Formula; System; Method; Remark; Result
clean Rh(111) surface; Cl atom (bonded to Si, and to Rh of the surface) of intact adsorbed SiCl2, adsorbed at an areal density of 1.01/nm²; r²SCAN ΔSCF on r²SCAN+rVV10 geometries; "its lab check passed, but had no case like this; at best metastable, as a reacted form is lower"; Cl 2p3/2 binding energy (referenced to the Fermi level, calibrated to one measured line) 198.75 eV
bare Si(100), with buckled dimers (p(2×2)); "Cl atom (in Cl4Ta; bonded to Ta, and to Si of the surface) of reacted TaCl5 (split into Cl4Ta (on Si) and Cl (on Si)), coverage 0.85 per nm²"; r²SCAN ΔSCF on r²SCAN+rVV10 geometries; "its lab check passed, but had no case like this; other products may be lower"; Cl 2p3/2 binding energy (referenced to the vacuum level of the adsorbate-free surface, calibrated to one measured line) 204.65 eV
bare Cu(111); "Cl atom (in Cl4Mo; bonded to Mo, and to 2 Cu of the surface; one of 2 alike) of the adsorbed product of the step MoCl5 → MoCl4* + Cl*, coverage 1.14 per nm²"; PBEsol ΔSCF on r²SCAN+rVV10 geometries; "its lab check passed, but had no case like this; the product may have lower forms"; Cl 2p3/2 binding energy (referenced to the Fermi level, calibrated to one measured line) 198.54 eV
clean NiSi(010) surface (indexed in Pnma with b as the shortest axis); Cl atom (bonded to Hf, and to Si of the surface) of intact adsorbed HfCl4, adsorbed at an areal density of 0.89/nm²; RPBE ΔSCF on r²SCAN+rVV10 geometries; "its lab check passed, but had no case like this; the thin slab distorts; the surface is metastable, as it has a lower form"; Cl 2p3/2 binding energy (referenced to the Fermi level, calibrated to one measured line) 199.43 eV
hydroxylated alpha-phase Al2O3 (0001) with 15.3 × 10¹⁴ bridging OH groups per cm²; "Cl atom (in Cl2Hf; bonded to Hf; accepting an H bond from O) of the adsorbed product of the step O-H* + O-HfCl3* → (O)2HfCl2* + HCl (earlier: HfCl4 binds at O-H and loses Cl as HCl), adsorbed at an areal density of 0.73/nm²"; PBEsol ΔSCF on r²SCAN+rVV10 geometries; "its lab check passed, but had no case like this; the product may have lower forms"; Cl 2p3/2 binding energy (referenced to the vacuum level of the adsorbate-free surface, calibrated to one measured line) 202.81 eV
a-SiO2 with OH coverage of 4.1 nm⁻²; "Cl atom (bonded to Al; accepting an H bond from O; one of 3 alike) of intact adsorbed AlCl3, adsorbed at an areal density of 0.69/nm²"; r²SCAN ΔSCF on r²SCAN+rVV10 geometries; "its lab check passed, but had no case like this; one small patch, and a learned potential made the glass; the surface is metastable, as it has a lower form"; Cl 2p3/2 binding energy (referenced to the vacuum level of the adsorbate-free surface, calibrated to one measured line) 205.11 eV
bare m-HfO2(001) surface; Cl atom (bonded to 2 Hf of the surface) of reacted BCl3 (split into BCl2 (on Hf and O) and Cl (on Hf)), adsorbed at an areal density of 0.95/nm²; HSE06 ΔSCF on r²SCAN+rVV10 geometries; "its lab check passed, but had no case like this; the surface is metastable, as it has a lower form; other products may be lower"; Cl 2p3/2 binding energy (referenced to the vacuum level of the adsorbate-free surface, calibrated to one measured line) 204.21 eV
AlN(0001), with three F for every four top Al atoms; "Cl atom (in AlCl2; bonded to Al) of reacted AlCl3 (split into AlCl2 (on Al and F) and Cl (on Al)), coverage 1.00 per nm²"; HSE06 ΔSCF on r²SCAN+rVV10 geometries; "its lab check passed, but had no case like this; the slab has an unscreened polarization field; the slab's own field lowers the top's lines by roughly 0.55 eV against the substrate's; other products may be lower"; Cl 2p3/2 binding energy (referenced to the vacuum level of the adsorbate-free surface, calibrated to one measured line) 205.60 eV
Mo(110), with half a layer of O in threefold hollows (2×1); Cl atom (bonded to 3 Mo of the surface) of reacted TaCl5 (split into Cl4Ta (on Mo and O) and Cl (on Mo)), coverage 0.89 per nm²; RPBE ΔSCF on r²SCAN+rVV10 geometries; "its lab check passed, but had no case like this; other products may be lower"; Cl 2p3/2 binding energy (referenced to the Fermi level, calibrated to one measured line) 198.94 eV
clean Ru(0001) surface; Cl atom (bonded to Si, and to Ru of the surface) of intact adsorbed SiMe3Cl, adsorbed at an areal density of 0.99/nm²; PBEsol ΔSCF on r²SCAN+rVV10 geometries; "its lab check passed, but had no case like this; at best metastable, as a reacted form is lower"; Cl 2p3/2 binding energy (referenced to the Fermi level, calibrated to one measured line) 199.65 eV
bare W(110); Cl atom (bonded to 3 W of the surface) of the adsorbed product of the step MoOCl4 → MoOCl3* + Cl*, coverage 0.88 per nm²; RPBE ΔSCF on r²SCAN+rVV10 geometries; "its lab check passed, but had no case like this; not fully relaxed in its magnetic state; the product may have lower forms"; Cl 2p3/2 binding energy (referenced to the Fermi level, calibrated to one measured line) 199.60 eV
β-Si3N4(10-10) surface with 4.5 NH2 and 4.5 NH groups per nm²; "Cl atom (bonded to Hf; one of 4 alike) of intact adsorbed HfCl4, adsorbed at an areal density of 0.76/nm²"; r²SCAN ΔSCF on r²SCAN+rVV10 geometries; its lab check passed, but had no case like this; Cl 2p3/2 binding energy (referenced to the vacuum level of the adsorbate-free surface, calibrated to one measured line) 202.62 eV
a-InGaZnO4 with OH coverage of 6.9 nm⁻²; "Cl atom (bonded to Ta; Cl-Ta 2.35 Å) of intact adsorbed TaCl5, adsorbed at an areal density of 0.86/nm²"; HSE06 ΔSCF on r²SCAN+rVV10 geometries; "its lab check passed, but had no case like this; one small patch, and a learned potential made the glass; the surface is metastable, as it has a lower form; at best metastable, as a reacted form is lower; a bond of the surface opens"; Cl 2p3/2 binding energy (referenced to the vacuum level of the adsorbate-free surface, calibrated to one measured line) 203.05 eV
bare CoSi2(111), ending in a Si-Co-Si trilayer; Cl atom (bonded to Si and Co of the surface) of reacted MoCl5 (split into Cl3Mo (on Co and Si), Cl (on Co and Si) and Cl (on Si)), coverage 0.91 per nm²; RPBE ΔSCF on r²SCAN+rVV10 geometries; "its lab check passed, but had no case like this; other products may be lower"; Cl 2p3/2 binding energy (referenced to the Fermi level, calibrated to one measured line) 198.78 eV
bare MgO(100) surface; "Cl atom (bonded to Al, and to Mg of the surface; one of 2 alike) of intact adsorbed AlCl3, adsorbed at an areal density of 0.71/nm²"; HSE06 ΔSCF on r²SCAN+rVV10 geometries; its lab check passed, but had no case like this; Cl 2p3/2 binding energy (referenced to the vacuum level of the adsorbate-free surface, calibrated to one measured line) 203.79 eV
gaseous tetrachlorooxomolybdenum (MoOCl4); "Cl atom (bonded to Mo; one of 4 alike), free molecule"; PBEsol ΔSCF on r²SCAN+rVV10 geometries; its lab check passed, but lacked some of these elements; "Cl 2p3/2 binding energy (referenced to the vacuum level, calibrated to one measured line) 205.81 eV; Cl 2p3/2 XPS chemical shift referenced to the Cl atom bonded to H in the free HCl molecule -1.58 eV"